DFT-r2SCAN gives orthorhombic Pd2ScSi in Cmcm a states at the Fermi level per eV per atom of its element (Sc 3d) of 0.56, a states at the Fermi level per eV per atom of its element (Pd 4d) of 0.18 and a states at the Fermi level per eV per atom of its element (Si 3p) of 0.40.